When a neutral vacancy on the Al sublattice (site 1 of 2) in Al₃Pt₁₂Nb (space group #123) (32-atom cell, chemical potentials of the pure elements) is calculated with HSE06 hybrid DFT (remark: doubtful: it includes the strain energy of another functional's geometry), the defect formation enthalpy ΔHf is 4.25 eV.
We ran DFT (PBEsol) on a neutral vacancy on the Zn sublattice in ZnSr₂O₃ (space group #71) (30-atom cell, chemical potentials of the pure elements) and found that its defect formation enthalpy ΔHf is 3.31 eV.
We ran r2SCAN meta-GGA on a neutral vacancy on the Sn sublattice (4-fold site) in ordered SnGe₁.₅Si₀.₅N₄ (space group #160) (28-atom cell, chemical potentials of the pure elements) and found that its defect formation enthalpy ΔHf is 7.72 eV.
When a neutral vacancy on the S sublattice in La₃SO₃ (space group #148) (28-atom cell, chemical potentials of the pure elements) is calculated with DFT (PBEsol), the defect formation enthalpy ΔHf is 4.91 eV.
When a neutral vacancy on the In sublattice in In₃AuCa₃Ge₂ (space group #157) (27-atom cell, chemical potentials of the pure elements) is calculated with SCAN+rVV10 (remark: doubtful: it includes the strain energy of another functional's geometry), the defect formation enthalpy ΔHf is 1.39 eV.
When a neutral vacancy on the O sublattice (next to 1 Mo) in MoV₂TiO₁₀ (space group #75) (28-atom cell, chemical potentials of the pure elements) is calculated with DFT-LDA (remark: doubtful: it includes the strain energy of another functional's geometry), the defect formation enthalpy ΔHf is 4.40 eV.
We ran PET-OMat-S+D3(BJ) (machine-learned potential) on a neutral Zn vacancy in Cu2ZnSnO4 (space group C2/m) (32-atom cell, from the pure elements) and found that its defect formation enthalpy ΔHf is 3.71 eV.
When neutral interstitial Ga in ordered In₀.₇₅Ga₀.₂₅P₀.₅As₀.₅ (space group #42) (32-atom cell, chemical potentials of the pure elements) is calculated with SevenNet-l3i5 (machine-learned potential), the defect formation enthalpy ΔHf is 1.88 eV.
We ran HSE06 hybrid DFT on a neutral Ir antisite on the Rh site in RhIr₂ (space group #123) (supercell of 54 atoms, under iridium-rich conditions) (remark: doubtful: it includes the strain energy of another functional's geometry) and found that its defect formation enthalpy ΔHf is -0.09 eV.
We ran SOGGA11 on neutral interstitial H in BrCl (bromine(I) chloride) (space group #63) (supercell of 32 atoms, under bromine-rich conditions) (remark: doubtful: it includes the strain energy of another functional's geometry) and found that its defect formation enthalpy ΔHf is 1.90 eV.
We ran r²SCAN+SOC on a neutral vacancy on the P sublattice in CuSrP (space group #187) (24-atom cell, chemical potentials of the pure elements) and found that its defect formation enthalpy ΔHf is 3.77 eV.
When a neutral Li interstitial in Zr3GeO8 (space group I-42m) (24-atom cell, from the pure elements) is calculated with DFT-LDA (remark: doubtful: it includes the strain energy of another functional's geometry), the defect formation enthalpy ΔHf is 1.06 eV.
We ran DFT (PBEsol) on a neutral Ta antisite on the Fe site in InFe₄Ta (space group #216) (24-atom cell, chemical potentials of the pure elements) and found that its defect formation enthalpy ΔHf is 0.90 eV.
When a neutral Ar interstitial in YRhAu2 (space group P4/mmm) (32-atom cell, from the pure elements) is calculated with DFT (PBEsol), the defect formation enthalpy ΔHf is 6.96 eV.
We ran PET-OMat-S (machine-learned potential) on a neutral vacancy on the Mn sublattice in ZnMn₂C (space group #194) (32-atom cell, chemical potentials of the pure elements) and found that its defect formation enthalpy ΔHf is 1.82 eV.
We ran PET-MAD-S 1.6 (machine-learned potential) on a neutral N interstitial in Pd4In3Al (space group R3) (32-atom cell, from the pure elements) and found that its defect formation enthalpy ΔHf is 2.00 eV.
We ran DFT (PBEsol) on a neutral Si interstitial in Ge5Si (space group P2/m) (72-atom cell, Si-rich) (remark: doubtful) and found that its defect formation enthalpy ΔHf is 3.13 eV.
We ran HSE06 hybrid DFT on neutral interstitial Cd in ordered Cd₀.₆Zn₀.₄S (space group #44) (30-atom cell, chemical potentials of the pure elements) (remark: doubtful: it includes the strain energy of another functional's geometry) and found that its defect formation enthalpy ΔHf is 3.82 eV.
We ran HSE06 hybrid DFT on a neutral O vacancy in CaRuO4 (space group I41) (24-atom cell, from the pure elements) (remark: doubtful: it includes the strain energy of another functional's geometry) and found that its defect formation enthalpy ΔHf is 1.86 eV.
When a neutral vacancy on the Se sublattice in ordered CrS₁.₅Se₀.₅ (space group #156) (24-atom cell, chemical potentials of the pure elements) is calculated with LAK (remark: doubtful: it includes the strain energy of another functional's geometry), the defect formation enthalpy ΔHf is -0.79 eV.
When a neutral Cd vacancy (site 5 of 5) in Cd5ZnS5Te (space group P3m1) (36-atom cell, from the pure elements) is calculated with DFT-LDA (remark: doubtful: it includes the strain energy of another functional's geometry), the defect formation enthalpy ΔHf is 1.76 eV.
When a neutral vacancy on the Ru sublattice (next to 3 Pd, 2 Pt, 3 Ru and 5 Si) in Pd₂PtRu₃Si₃ (space group #6) (36-atom cell, chemical potentials of the pure elements) is calculated with rev-vdW-DF2 (remark: doubtful: it includes the strain energy of another functional's geometry), the defect formation enthalpy ΔHf is 0.54 eV.
When a neutral Zr-on-Ta antisite (site 2 of 2) in HfZr3Ta2N6 (space group Cm) (36-atom cell, from the pure elements) is calculated with HSE06 hybrid DFT (remark: doubtful: it includes the strain energy of another functional's geometry), the defect formation enthalpy ΔHf is -1.33 eV.
We ran r2SCAN meta-GGA on a neutral vacancy on the Ga sublattice in SnGa₂Y₅ (space group #69) (32-atom cell, chemical potentials of the pure elements) and found that its defect formation enthalpy ΔHf is 2.66 eV.
When a neutral vacancy on the Mg sublattice (site 3 of 3) in Cu₂LaMg₆ (space group #123) (72-atom cell, chemical potentials of the pure elements) is calculated with HSE06 hybrid DFT (remark: doubtful: it includes the strain energy of another functional's geometry), the defect formation enthalpy ΔHf is 1.05 eV.
When a neutral vacancy on the Ti sublattice in Nb₃Ti₂CN₄ (space group #187) (40-atom cell, chemical potentials of the pure elements) is calculated with HSE06 hybrid DFT (remark: doubtful: it includes the strain energy of another functional's geometry), the defect formation enthalpy ΔHf is 3.74 eV.
We ran DFT-LDA on a neutral vacancy on the O sublattice in Al₂Ti₆O (space group #225) (36-atom cell, chemical potentials of the pure elements) (remark: doubtful: it includes the strain energy of another functional's geometry) and found that its defect formation enthalpy ΔHf is 6.69 eV.
We ran DFT (PBEsol) on neutral interstitial Pt in ZnPt₅As (space group #123) (28-atom cell, chemical potentials of the pure elements) and found that its defect formation enthalpy ΔHf is 2.08 eV.
We ran r2SCAN meta-GGA on neutral interstitial Ti in MnTiF₆ (manganese fluorotitanate) (space group #148) (32-atom cell, chemical potentials of the pure elements) and found that its defect formation enthalpy ΔHf is -0.36 eV.
We ran r²SCAN+SOC on a neutral vacancy on the Cu sublattice in CuTiSb (space group #139) (30-atom cell, chemical potentials of the pure elements) (remark: doubtful: it includes the strain energy of another functional's geometry) and found that its defect formation enthalpy ΔHf is 0.23 eV.
When a neutral N-on-As antisite in Ti3CAsN (space group P-3m1) (48-atom cell, from the pure elements) is calculated with MACE-MPA-0 (machine-learned potential), the defect formation enthalpy ΔHf is 0.66 eV.
When neutral interstitial Si in IrMg₂Si₂ (space group #127) (40-atom cell, chemical potentials of the pure elements) is calculated with DFT (PBEsol), the defect formation enthalpy ΔHf is 0.36 eV.